Simulation summary

Pt₄S₂Se₃Te₃ (No. 6)
functional: optB86b-vdW
remark: doubtful: it includes the strain energy of another functional's geometry
formation energy: -0.37 eV/atom

Ti₅Pt₃ (No. 65), neutral vacancy on the titanium sublattice (site 1 of 3), 32-atom simulation cell, Pt-rich chemical potentials
functional: DFT-PBEsol
formation energy: 1.05 eV

Ge10Si5C (Pm), In substituting for Ge (site 3 of 10), 1 in 20
functional: PET-OMat-S (machine-learned potential)
substitution energy: 0.82 eV

Co4Pt2Cu (R-3m), (11-20) surface, 5.2 Å film
functional: EAM (force field)
surface energy: 2.41 J/m2

HfS2 (R-3m), sheet, 2 layers
functional: optB88-vdW
ionization potential: 6.71 eV

MgAcReO₆ (No. 149), (112̄0)-oriented surface, 7.9-Å-thick slab
functional: revTPSS
calculated band gap: 1.29 eV

NiCu₄Ag₂Zn (No. 123)
functional: mBEEF
remark: doubtful: it includes the strain energy of another functional's geometry
energy of mixing from NiCu6Zn and NiAg6Zn in the P4/mmm structure: 58.35 meV/atom

Ba₄LaO₅ (No. 79), (100)-oriented surface, 12.8-Å-thick slab
functional: HSEsol
density of states within about 0.2 eV of the Fermi level: 0.210 states/eV per atom

CsCaP (No. 129), calcium-site scandium, substitution level 1/8
functional: AM05
remark: doubtful: it includes the strain energy of another functional's geometry
substitution energy: 0.59 eV

YCuOSe (P4/nmm), Pd substituting for Cu, 1 in 8
functional: optB88-vdW
remark: doubtful: it includes the strain energy of another functional's geometry
substitution energy: 0.57 eV

4H-germanium carbide, neutral interstitial copper atom, 32-atom supercell
functional: DFT (r2SCAN)
largest shift of a host atom: 0.106 Å

Heusler YAu2In (Fm-3m)
functional: r2SCAN+SOC
density of states within about 0.2 eV of the Fermi level: 0.381 states/eV per atom
mean Fermi velocity: 8.758 10⁵ m/s

CaFeTeO6 (P312), neutral H interstitial, 27-atom cell
functional: LAK
net spin moment of the cell: 13 μB
largest spin moment on one atom: 3.737 μB

Hf2NbVN4 (Cm), (010) surface, 7.8 Å film
functional: hybrid DFT (HSE06)
density of states within about 0.2 eV of the Fermi level: 0.237 states/eV per atom

ZrSnS2Se2 (Cm), Ta substituting for Sn (5-fold site), 1 in 4
functional: r2SCAN+SOC
remark: doubtful: it includes the strain energy of another functional's geometry
substitution energy: -1.95 eV

CoNi₃ (No. 123), (110)-oriented surface, 6.9-Å-thick slab
functional: vdW-DF2
magnetic moment: 0.92 μB/atom